[PBEsol] hexagonal LaVGe3 (P63/mmc, No. 194): bulk modulus = 109 GPa
[r2SCAN] cubic TcSi (P213, No. 198), (111) face: surface energy γ = 2.5 J/m2
[r²SCAN+rVV10] tetragonal Y2Ni4GaGe3 (P4mm, No. 99): bulk modulus = 130 GPa
[PET-MAD] tetragonal TiIn (P4/mmm, No. 123), (101) face: ΔE_ads of undissociated H2O (relaxed and computed with an ML potential) = -0.81 eV
[r²SCAN+rVV10] orthorhombic K3ScSb2 (Ibam, No. 72): shear modulus = 8 GPa, modulus of elasticity in tension = 21 GPa
[BEEF-vdW, on RPBE's structures] TiSi2-type TiGe2, (131) face: E_ads(O) from BEEF-vdW = -1.26 eV
[the study of a defect (r²SCAN, against HSE06's band edges)] tetragonal InAlP2 (P-4m2, No. 115), Ar interstitial defect: defect formation energy for a midgap Fermi level, minimized over the allowed atomic chemical potentials = 4.74 eV, formation energy of the interstitial with the Fermi level at midgap, referenced to the pure element = 4.74 eV
[r2SCAN] rhombohedral Sc3Hf5N8 (R-3m, No. 166), Rh at infinite dilution: Rh solution energy E_sol = 2.38 eV, Rh dissolution enthalpy under solute-saturated conditions = 2.89 eV, misfit volume of Rh = 0.1 Å³
[r2SCAN] Au3HfTe4 (P-43m): bulk modulus = 27 GPa
[RPBE] alpha-U, (001) face: RPBE molecular adsorption energy of N2 = -1.51 eV
[the study of doping limits (r²SCAN, against HSE06's band edges)] chalcopyrite CdSiAs2 (I-42d, No. 122): n-type doping limit below the conduction band minimum = 0.03 eV, p-type Fermi-level pinning energy above the valence-band maximum = -0.34 eV, lower of the two doping limits, each measured into the gap from its band edge = -0.34 eV
[r2SCAN] hexagonal LuCuIn (P-62m, No. 189): shear modulus = 48 GPa, modulus of elasticity in tension = 122 GPa
[r2SCAN] cubic TiIrBe2 (Fm-3m, No. 225) (remark: −3.36 eV and −2.60 eV on other faces): meta-GGA (r2SCAN) adsorption energy for *N = -2.17 eV
[r2SCAN] tetragonal Nb8Mn (I4/mmm, No. 139): largest site-resolved magnetic moment = 3.11 Bohr magnetons, volume magnetization μ_0M = 0.11 T, abs(P(E_F)) = 20 %, energy of the lowest non-ferromagnetic order relative to the ferromagnetic state = 11 meV per magnetic atom
[the RPA on formation and cohesion (on r²SCAN's orbitals)] Ga2Ti5N3 (R-3m) (remark: from hcp Ti): E_f (RPA) = -1.33 eV/atom
[r2SCAN] Co2Al3 (P-3m1): shear modulus = 89 GPa, modulus of elasticity in tension = 217 GPa
[HSE06 with spin-orbit coupling] monoclinic Ag2HgGeTeSe3 (Cm, No. 8): HSE06 spin splitting at the conduction band minimum = 20 meV, HSE06 k-linear spin-splitting coefficient at the CBM = 1.26 eV Å, Rashba-like share of the spin pattern at the bottom of the conduction band (HSE06 hybrid functional) = 70 %, fraction of the CBM spin texture along a single axis (HSE06) = 93 %, HSE06 overall share of conduction-band-edge spins along a single axis = 93 %, valley splitting energy at the top of the valence band with the HSE06 hybrid functional = 0.000 meV
[r2SCAN] olivine-type NaSmGeO4, (010) face (remark: 4f levels left out): IP = 5.8 eV
[r²SCAN+rVV10] tetragonal K2TeCl4 (I4/mmm, No. 139): bulk modulus = 16 GPa
[HSE06] monoclinic Mg2MnNb2O8 (C2/c, No. 15): cell volume per atom = 11 Å³/atom
[r2SCAN] cubic double perovskite Ba2MgWO6: enthalpy of formation = -3.0 eV/atom
[r²SCAN+rVV10] tetragonal Li2ZnSnTe4 (I-42m, No. 121): bulk modulus = 31 GPa
[r2SCAN] hexagonal Ta5P6 (P63/mcm, No. 193), (11-22) face: surface energy γ = 1.1 J/m2
[r2SCAN] tetragonal RbCu4S3 (P4/mmm, No. 123), (102) face: meta-GGA (r2SCAN) adsorption energy for *H = 0.27 eV, meta-GGA (r2SCAN) adsorption energy for *Cl = -0.17 eV, hydrogen adsorption energy minus chlorine adsorption energy with the r2SCAN meta-GGA functional = 0.44 eV